DFT results

Li4VO4F (Cc) | HSE06 | larger of the average electron and hole effective masses in HSE06: 10.36 m_0
Ba2PrInSe5 (Cmc2_1) | HSE06 | larger of the average electron and hole effective masses in HSE06: 0.883 m_0